Within r²SCAN, the 193Ir Mössbauer spectrum of Y₄IrAl₁₂ in No. 229 is found to have an isomer shift against Ir metal (Ir) of 0.18 mm/s and a quadrupole splitting (Ir) of 0.00 mm/s.

Within r²SCAN, the 193Ir Mössbauer spectrum of CaTaIr in No. 129 is found to have an isomer shift against Ir metal (Ir) of 2.77 mm/s.

Within r²SCAN, the 193Ir Mössbauer spectrum of Mg₂IrSi in No. 194 is found to have an isomer shift against Ir metal (Ir) of 0.73 mm/s.

Within r²SCAN, the 193Ir Mössbauer spectrum of SrRuIrB₂ in No. 119 is found to have an isomer shift against Ir metal (Ir) of 0.60 mm/s.

The 193Ir Mössbauer spectrum of Fr₃IrH₆ in No. 225 was studied in r²SCAN, where its isomer shift against Ir metal (Ir) equals 0.01 mm/s and its quadrupole splitting (Ir) equals 0.00 mm/s.

The 193Ir Mössbauer spectrum of Mg₂IrB₆ in No. 55 was studied in r²SCAN, where its isomer shift against Ir metal (Ir) equals 0.27 mm/s.

The 193Ir Mössbauer spectrum of Fe₄Ir₂GaSi in No. 115 was studied in r²SCAN, where its isomer shift against Ir metal (Ir) equals 0.25 mm/s.

Within r²SCAN, the 193Ir Mössbauer spectrum of IrPd₂Zn₃Ga₃ in No. 189 is found to have an isomer shift against Ir metal (Ir) of -0.13 mm/s.

Within r²SCAN, the 193Ir Mössbauer spectrum of SrIrIn₆ in No. 123 is found to have an isomer shift against Ir metal (Ir) of -0.39 mm/s.

Within r²SCAN, the 193Ir Mössbauer spectrum of NaNiIrO₄ in No. 74 is found to have an isomer shift against Ir metal (Ir) of 0.09 mm/s.

Within r²SCAN, the 193Ir Mössbauer spectrum of YSc₃Ir₄ in No. 123 is found to have an isomer shift against Ir metal (Ir) of 1.16 mm/s.

Within r²SCAN, the 193Ir Mössbauer spectrum of Mg₂IrPd in No. 123 is found to have an isomer shift against Ir metal (Ir) of -0.46 mm/s.

The 193Ir Mössbauer spectrum of YbIr₃B₂ in No. 191 was studied in r²SCAN, where its isomer shift against Ir metal (Ir) equals -0.19 mm/s.

Within r²SCAN, the 193Ir Mössbauer spectrum of MgIrPdSn in No. 216 is found to have an isomer shift against Ir metal (Ir) of -0.39 mm/s and a quadrupole splitting (Ir) of 0.00 mm/s.

Within r²SCAN, the 193Ir Mössbauer spectrum of La₅IrGe₂ in No. 55 is found to have an isomer shift against Ir metal (Ir) of 3.17 mm/s.

Within r²SCAN, the 193Ir Mössbauer spectrum of 6H-perovskite Ba₃LaIr₂O₉ is found to have an isomer shift against Ir metal (Ir) of -0.31 mm/s.

The 193Ir Mössbauer spectrum of Nb₅Mo₄Ir in No. 123 was studied in r²SCAN, where its isomer shift against Ir metal (Ir) equals 1.47 mm/s.

The 193Ir Mössbauer spectrum of CdIrAsO₆ in No. 163 was studied in r²SCAN, where its isomer shift against Ir metal (Ir) equals -0.08 mm/s.

Within r²SCAN, the 193Ir Mössbauer spectrum of Ba2RuIrGa6 in Fm-3m is found to have an isomer shift against Ir metal (Ir) of 0.28 mm/s and a quadrupole splitting (Ir) of 0.00 mm/s.

The 193Ir Mössbauer spectrum of Cs2IrCl6 in Fm-3m was studied in r2SCAN+rVV10, where its isomer shift against Ir metal (Ir) equals -1.15 mm/s.

Within r²SCAN, the 193Ir Mössbauer spectrum of Ba2IrAuC in P4/mmm is found to have an isomer shift against Ir metal (Ir) of 1.96 mm/s.

Within r²SCAN, the 193Ir Mössbauer spectrum of Rh3IrCu in P-1 is found to have an isomer shift against Ir metal (Ir) of 0.76 mm/s.

Within r²SCAN, the 193Ir Mössbauer spectrum of Sc₃MgIr₂ in No. 123 is found to have an isomer shift against Ir metal (Ir) of 1.46 mm/s.

The 193Ir Mössbauer spectrum of La₅Ir₂Sn₂ in No. 64 was studied in r²SCAN, where its isomer shift against Ir metal (Ir) equals 2.49 mm/s.